First-principles data

We ran DFT (r2SCAN) on ZnMgO2 (space group R-3m) and found that its mean atomic volume is 9.5 Å^3/atom.